Computed values

We ran r²SCAN+U on BaFeBO4 (space group P31c) and found that its net magnetization is 0.00 μ_B/atom.
When Hf2ON2 (space group Pbcn) is calculated with r²SCAN+rVV10, the heat of formation is -2.44 eV/atom.